{"formula": "gaseous AlH(NHtBu)⁻", "case": "singlet, anion of: (tert-butylamido)hydridoaluminium", "xc": "ωB97X-D3(BJ)", "zero-point energy [eV]": 3.895}
{"formula": "2×1-reconstructed Si(001) with rebonded SB steps, otherwise H-terminated", "case": "reaction SiH2Cl* + H* → SiH2* + HCl(g) (elimination from an adsorbed fragment; the group's Cl leaves with the other site's H, and its Si atom bonds to that site) at two neighbouring rebonded atoms at a step's foot (Si-SiH2Cl and Si-H), lateral cell area of 4.73 nm²", "xc": "rev-vdW-DF2//r2SCAN+rVV10", "remark": "not checked against measurements", "activation barrier [eV]": 2.62, "reverse barrier (from the adsorbed products) [eV]": 0.90}
{"formula": "nickel monoaluminide (NiAl)", "sg": "Pm-3m, cubic", "case": "cleavage along the (111) plane, split across an interplanar gap of 0.83 Å, exposing nickel on one face and aluminum on the opposite face", "xc": "DFT (r2SCAN)", "density of broken bonds [per nm²]": 84.7, "longitudinal elastic stiffness along the plane's normal [GPa]": 355}
{"formula": "a-Al2O3 (7.2 OH/nm²)", "case": "reaction O-H* + WCl5 → O-WCl4* + HCl at a full inhibitor layer of aniline (bound by aniline + OH* → C6H6N* + H2O; 4.5 per nm²), A = 1.11 nm², P = 10 Pa", "xc": "transition-state theory on rev-vdW-DF2//r2SCAN+rVV10", "remark": "not checked against measurements; from a constrained structure, not a true saddle; one patch of a glass that a learned potential made; the slab has a lower form; with estimated vibrations", "log10 of the rate constant of the reaction from the adsorbed state in s⁻¹ (400 °C)": -10.5}
{"formula": "MnP-type PtSi(010) / 4 atomic planes of hcp Ru(0001) / MnP-type PtSi(010) junction", "case": "stacking sequence from the bottom, 3:16:3 surface-cell match, coherency strain at most 3.1%, relative azimuthal rotation of close-packed rows between neighbours 8° then 8°", "xc": "DFT (r2SCAN)", "remark": "an idealized interface; a lower structure may exist", "net Bader charge per area of the lower PtSi [e/nm²]": 0.9, "net Bader charge per area of the Ru [e/nm²]": -1.8, "net Bader charge per area of the upper PtSi [e/nm²]": 0.9}
{"formula": "SiI3OC(CH3)(CHC(CH3)(O))* → SiI2OC(CH3)(CHC(CH3)(O))* + I* on Co/Si-terminated CoSi(100)", "xc": "RPBE//rev-vdW-DF2", "energy of the transition state relative to the gas-phase reactant [eV]": -0.20}
{"formula": "polar orthorhombic (Pca21) ZrO2 with La on 12.5% of the cation sites and compensating vacancies on 3.12% of the O sites, with the dopants filling adjacent cation planes in turn, normal to the polar phase's b axis", "case": "mechanically free Zr28La4O62 cell, single-domain switching, spacer layers turning polar and polar layers nonpolar", "xc": "DFT (LDA)", "remark": "the same calculation in r2SCAN+rVV10 missed its lab check; real films switch at far lower fields", "intrinsic coercive field from the path's steepest slope (forward) [MV/cm]": 6.4, "intrinsic coercive field from the path's steepest slope (backward) [MV/cm]": 1.9}
{"formula": "amorphous SiOCN with 11 at.% H (Si40O40N18C10H14 model)", "case": "one Kr atom, most favorable site in one cell, center to nearest glass atom 2.85 Å before insertion, shortest contact after insertion 2.85 Å for Kr–H", "xc": "r2SCAN on r2SCAN+rVV10 geometries", "remark": "not checked against measurements; the glass is a bond-switching model", "solution energy (from the free gas, negative if bound) [eV]": 0.00}
{"formula": "alpha-Ga2O3", "sg": "R-3c", "case": "Ge on Ga's site, charge +1, no free-carrier scattering, averaged over directions", "xc": "PBEsol (partly with r2SCAN force constants) + T-matrix and Boltzmann transport", "remark": "the same calculation in r2SCAN missed its lab check on dopants that give free carriers; the defect's scattering is probably a little low", "threshold defect concentration (lowering the lattice thermal conductivity at 300 K by 10%) [cm⁻³]": 8.2e+20}
{"formula": "β-silicon nitride", "case": "vacant nitrogen site paired with titanium at the silicon position (Va_N–Ti_Si), charge 0, spin 1/2, on the N site with 3 Si at a mean 1.73 Å, about Cs symmetry, nucleus: Ti with 4 N at 1.91 to 2.75 Å, part of the defect and with the most spin", "xc": "DD-PBE0 on HSE06 geometries", "net spin on the atom (in its Voronoi cell) [electrons]": 0.628}
{"formula": "the aqueous cleavage of the Si-N bond of Si(OH)3-NH2 (a cluster model of silicon nitride) by H3PO4", "case": "3 further explicit waters, etchant at 1 mol/L, associative path", "xc": "r2SCAN-D4/SMD//B3LYP-D4", "remark": "this method missed its lab check; the change with temperature is unreliable; ωB97M-V's Si-N barriers are far below those from measured etch rates", "log10 of the Eyring rate per bond in s⁻¹ (80 °C, 1 mol/L of etchant)": 9.1, "log10 of the Eyring rate per bond in s⁻¹ (160 °C, 1 mol/L of etchant)": 9.9}
{"formula": "abstraction reaction MoOCl3 + CH3 → MoOCl2 + CH3Cl in the gas phase", "xc": "PBE0-D3(BJ)//ωB97X-D3(BJ)", "remark": "the same calculation in ωB97M-V missed its lab check on activation energies", "activation enthalpy at 298 K (from separated reactants, triplet path) [kJ/mol]": 14.5}
{"formula": "amorphous oxide with a metal composition of In:Ga:Zn = 2:1:3", "case": "O atom (bonded to 2 In and 1 Ga at 1.88 to 2.13 Å), quenched sample no. 2, free of defects", "xc": "DFT (r2SCAN)", "remark": "such values missed their lab check; a learned potential made the glass", "quadrupole coupling C_Q of ¹⁷O [MHz]": 3.69, "field-gradient asymmetry η": 0.67}
{"formula": "amorphous In-Ga-Zn oxide (In:Ga:Zn = 4:1:1)", "case": "O atom (bonded to 3 In and 1 Ga at 2.00 to 2.21 Å), defect-free, quenched sample 3", "xc": "DFT (r2SCAN)", "remark": "such values missed their lab check; a learned potential made the glass", "quadrupole coupling C_Q of ¹⁷O [MHz]": 2.59, "field-gradient asymmetry η": 0.43}
{"formula": "layered hexagonal Al0.75Sc0.25N (layers constrained to be planar) doped with 6.25% Zn on the cation sublattice and charge-compensated by 2.08% vacancies on the N sublattice", "case": "fully relaxed, single Al33Sc12Zn3N47 SQS", "xc": "DFT (PBEsol)", "remark": "not checked against measurements", "energy relative to the wurtzite phase [meV per formula unit]": 73.0}
{"formula": "gaseous CrBr", "case": "name: chromium monobromide", "xc": "ωB97M-V//ωB97X-D3(BJ)", "remark": "a ground state's spin is unsure", "change in the anion's energy on relaxing from the neutral's geometry [eV]": -0.10}
{"formula": "H at an interstitial site in low-density amorphous InGaZnO4, ρ = 5.53 g cm⁻³", "case": "site-averaged, Fermi level at the conduction band minimum (n-type limit), ½H2 reference", "xc": "DD-PBE0", "remark": "a learned potential made the glass; not checked against measurements; some of its traps are shallow in r2SCAN, and may ionise in a larger cell", "formation energy (charge -1) [eV]": -0.10}
{"formula": "cubic gallium phosphide", "case": "phosphorus–gallium divacancy (Va_P–Va_Ga), net charge +1, electron spin 1/2, roughly Cs local symmetry", "xc": "r2SCAN on HSE06 geometries", "net spin on all the Ga atoms [electrons]": 0.08, "net spin on all the P atoms [electrons]": 0.92}
{"formula": "wz-AlN:Zn,Ge with 25% Zn and 25% Ge as percentages of all cation sites", "case": "fully relaxed, single Al24Zn12Ge12N48 SQS", "xc": "hybrid DFT (HSE06)", "remark": "this method missed its lab check", "calculated band gap (counting any defect levels) [eV]": 2.72}
{"formula": "monoclinic HfO2", "sg": "P21/c", "case": "Os on Hf's site, net spin 2 μB at charge 0 and 1 μB at charge -1", "xc": "DD-r2SCAN", "remark": "such values missed their lab check", "vertical emission energy if radiative (electron capture at charge 0) [eV]": 1.71, "vertical photoionization energy (electron release from charge -1) [eV]": 3.49}
{"formula": "gas-phase ion-pair formation e⁻ + GeMeF3 → GeMeF2⁺ + F⁻ + e⁻", "xc": "CCSD(T)//ωB97X-D3(BJ)", "remark": "not checked against measurements", "thermochemical threshold energy at 0 K [eV]": 10.54}
{"formula": "amorphous In-Ga-Zn oxide (In:Ga:Zn = 2:2:1)", "case": "O atom (bonded to 1 In, 1 Ga and 1 Zn at 1.83 to 2.21 Å), defect-free, quenched sample 3", "xc": "DFT (r2SCAN)", "remark": "such values missed their lab check; a learned potential made the glass", "quadrupole coupling C_Q of ¹⁷O [MHz]": 5.74, "field-gradient asymmetry η": 0.17}
{"formula": "first saddle point along the reaction coordinate for Ge–Si cleavage by HF2⁻ in water (SiGe modeled as a Ge(SiH3)(OH)2-SiH3 cluster)", "case": "no further explicit waters, etchant at 1 mol/L, associative path; at this point: Ge-F forms", "xc": "ωB97M-V/SMD//B3LYP-D4", "Ge-Si Wiberg bond order (bond to the leaving group)": 0.93, "intrinsic atomic orbital charge on the central Ge [e]": 0.86, "intrinsic atomic orbital charge on the leaving Si [e]": 0.41, "Ge-F Wiberg bond order (forming bond)": 0.08}
{"formula": "reaction in water from reactants H3PO4 and Si(OH)(SiH3)3 to products H2O and Si(SiH3)3(OP(O)(OH)2)", "case": "undissociated species, c = 1 mol/L, pure H2O as implicit solvent only", "xc": "LC-ωPBE-D3(BJ)/SMD//B3LYP-D4", "remark": "checked against only a few measurements", "Gibbs energy of reaction at 25 °C [kJ/mol]": -4.1}